First-principles data

| Compound | Symmetry | Functional | Result |
|---|---|---|---|
| Hf2TiCoV4Ge4 | Amm2 | PET-OMat-S (machine-learned potential) | average volume per atom 15.7 Å^3/atom |
| nickel(II) niobate | C2/m | DFT (r2SCAN) | total magnetic moment per atom 0.22 μB/atom |